DFT results

Ti3O (P-31c)
functional: r²SCAN+rVV10
shear modulus: 54 GPa
Young's modulus: 146 GPa

AgLaSb2 (P4/nmm, #129)
functional: r²SCAN+rVV10
shear modulus: 35 GPa
Young's modulus: 90 GPa

ordered GaSe0.5S0.5 (P-3m1, #164)
functional: r²SCAN+D4
shear modulus: 21 GPa
Young's modulus: 51 GPa

TiSc2N3 (P-3m1, #164)
functional: r2SCAN
shear modulus: 187 GPa
Young's modulus: 445 GPa

CrGdB4 (Pbam, #55)
functional: r2SCAN
shear modulus: 206 GPa
Young's modulus: 460 GPa

AgTa18Ge11 (C2, #5)
functional: r2SCAN
shear modulus: 96 GPa
Young's modulus: 249 GPa

Hf2ZrC3 (P-3m1)
functional: r2SCAN
shear modulus: 187 GPa
Young's modulus: 445 GPa

Cd2CaTe3 (Cc, #9)
functional: r²SCAN+rVV10
shear modulus: 7 GPa
Young's modulus: 21 GPa

Re2MnBa4O12 (R-3m, #166)
functional: r2SCAN
shear modulus: 50 GPa
Young's modulus: 130 GPa

CdHg2Se3 (Cc, #9)
functional: r²SCAN+rVV10
shear modulus: 13 GPa
Young's modulus: 36 GPa

Zr4SrSe8 (R-3m, #166)
functional: r²SCAN+rVV10
shear modulus: 26 GPa
Young's modulus: 64 GPa

Nb5Ba2O9 (P4/mmm, #123)
functional: PBEsol
shear modulus: 114 GPa
Young's modulus: 287 GPa

W5Ta2 (R-3m, #166)
functional: r2SCAN
shear modulus: 125 GPa
Young's modulus: 328 GPa

Bi2AuNi (P-3m1, #164)
functional: r²SCAN+rVV10
shear modulus: 28 GPa
Young's modulus: 76 GPa

Rh3HfB (Pm-3m, #221)
functional: PBEsol
shear modulus: 114 GPa
Young's modulus: 296 GPa

CaPd5As2 (Immm)
functional: r2SCAN
shear modulus: 32 GPa
Young's modulus: 89 GPa

In2MgTb3 (P-3m1, #164)
functional: r²SCAN+rVV10
shear modulus: 30 GPa
Young's modulus: 78 GPa

In2C3N6 (R-3c, #167)
functional: r²SCAN+rVV10
shear modulus: 29 GPa
Young's modulus: 77 GPa

Ta3Bi7O18 (P1, #1)
functional: r2SCAN
shear modulus: 49 GPa
Young's modulus: 122 GPa

SnHgAg2Se2S2 (P1, #1)
functional: r²SCAN+rVV10
shear modulus: 11 GPa
Young's modulus: 30 GPa

FeAl7W8O32 (Cm)
functional: r²SCAN+U
shear modulus: 145 GPa
Young's modulus: 367 GPa

Zr5LuGe4 (P4/m, #83)
functional: r2SCAN
shear modulus: 80 GPa
Young's modulus: 197 GPa

CdHg2Te2Se (Cmc21, #36)
functional: r2SCAN
shear modulus: 14 GPa
Young's modulus: 37 GPa

HgCs2GeTe4 (I-42m, #121)
functional: r²SCAN+rVV10
shear modulus: 9 GPa
Young's modulus: 24 GPa

ZnRe4Ti5 (P4/mmm, #123)
functional: r2SCAN
shear modulus: 75 GPa
Young's modulus: 200 GPa

HfMnCuSe4 (Imma, #74)
functional: r2SCAN
shear modulus: 25 GPa
Young's modulus: 66 GPa

Pd7Te (Fm-3m, #225)
functional: r2SCAN
shear modulus: 26 GPa
Young's modulus: 73 GPa

WO3 (P4/nmm)
functional: r2SCAN
shear modulus: 97 GPa
Young's modulus: 244 GPa

MnNi2Te3 (P63/mmc, #194)
functional: r2SCAN
shear modulus: 29 GPa
Young's modulus: 76 GPa

MnScGe (P-62m, #189)
functional: r2SCAN
shear modulus: 67 GPa
Young's modulus: 161 GPa

Pd4Mg3Sb (R-3m, #166)
functional: r2SCAN
shear modulus: 39 GPa
Young's modulus: 106 GPa

Ta3V7Si6 (Cm)
functional: PBEsol
shear modulus: 118 GPa
Young's modulus: 298 GPa